tetragonal AlMg₃Ba₂Ge₄ (P4̄m2, No. 115), neutral Ba self-interstitial, 30-atom cell, from the pure elements
functional: mBEEF
remark: doubtful: it includes the strain energy of another functional's geometry
energy of formation: 3.55 eV

monoclinic CuAl (P2₁/m, No. 11), (010) facet, 8.0 Å film
functional: PBEsol
calculated electronic band gap: 0.00 eV
measured: bulk CuAl (body-centered orthorhombic): band gap 0 eV (metallic, no gap)

CaY2O2 (I4/mmm), (100) surface, 7.8 Å film
functional: HSE06
remark: doubtful
mean density of states in a window of roughly ±0.2 eV centred on E_F: 0.495 states/eV per atom

Mg2Nb2O7 (C2/m), (110) surface, 5.2 Å film
functional: HSE06
electron affinity (EA): 2.97 eV